[DFT-PBEsol] intermetallic Ag4Au2Cu (Immm): ΔE_f = 0.00 eV/atom
[DFT-PBEsol] CsRbPdSe2 (Imm2), (100) surface, 7.6 Å film: valence band maximum below the vacuum level = 2.78 eV
[DFT-r2SCAN] intermetallic Zr2CoGa (P21/m), (010) surface plane, 5.6 Å film: work function φ = 3.92 eV
[DFT-HSE06] Gd2B3C2 (Cmmm), (010) surface plane, 13.6 Å film: work function φ = 5.26 eV